Simulation summary

r²SCAN+rVV10 predicts that SrLaO2At in P21/m has an average electron effective mass of 0.33 m0.